DFT results

[r2SCAN meta-GGA] Ba2Ag2S2Se (C2/m): me* = 0.31 m₀
[sX-LDA] tetragonal LaPtAl3 (No. 107), same cell size and shape as SrPtAl3: calculated energy band gap = 0.00 eV
[r2SCAN meta-GGA] orthorhombic NbWMo4 (No. 65) (remark: without LO-TO splitting): highest Γ-point phonon frequency = 276 1/cm
[MACE-MPA-0+D3(BJ) (machine-learned potential)] triclinic HfZr2Se3S3 (No. 1): cell volume per atom = 23.1 Å³/atom
[DFT (PBEsol)] orthorhombic ZnAlPO (No. 29): lowest zone-center optical phonon frequency (negative if imaginary) = 88.62 1/cm, average high-frequency dielectric constant = 7.548, n_avg (long-wavelength limit, mean over directions) = 2.747
[HISS] orthorhombic PtPd2Ga (No. 69): calculated energy band gap = 0.00 eV
[HSE06 hybrid DFT] hexagonal RuCuAl2 (No. 186): calculated energy band gap = 0.00 eV
[DFT-LDA] monoclinic ZrTiPSe2 (No. 10) (remark: doubtful: it includes the strain energy of another functional's geometry): enthalpy of mixing ΔH_mix from the R-3m end members Ti2PSe2 and Zr2PSe2 = 30.20 meV/atom
[r2SCAN+rVV10] triclinic ordered Sr0.5Ca0.5Sb2 (No. 2), +0.5% biaxial strain parallel to (001): strain energy = 0.417 meV/atom, average in-plane stress (σxx + σyy)/2 (tensile > 0) = 0.403 GPa
[SG4] trigonal ordered CdSe0.5Te0.5 (No. 156): cell volume per atom = 31.2 Å³/atom
[DFT-LDA] rhombohedral TeSe2 (No. 166) (remark: doubtful: it includes the strain energy of another functional's geometry): enthalpy of formation = 0.00 eV/atom
[PET-OMAD-S (machine-learned potential)] α-SnSe (Pnma) (remark: doubtful: it includes the strain energy of another functional's geometry): enthalpy of formation = -0.44 eV/atom; vs experiment: formation enthalpy -94.1 kJ/mol (298 K)
[HISS+SOC] monoclinic Hg3In3As2PSe3 (No. 8): calculated energy band gap = 0.60 eV
[BLYP] tetragonal Li2MnSnSe4 (No. 82), -1.5% biaxial strain parallel to (001): maximum local spin moment = 4.192 Bohr magnetons
[WC] tetragonal MgWRh2 (No. 123): enthalpy of formation = -0.33 eV/atom
[DFT (PBEsol)] trigonal SrCa2Mg6N6 (No. 162): average high-frequency dielectric constant = 5.899, direction-averaged lattice contribution to the thermal conductivity at 300 K = 8.090 W/mK, in-plane (⊥ c) lattice thermal conductivity at 300 K = 8.670 W/mK, phonon thermal conductivity along the c-axis at 300 K = 6.928 W/mK, directionally averaged lattice thermal conductivity at 300 K without isotope scattering = 8.196 W/mK, n_avg (long-wavelength limit, mean over directions) = 2.429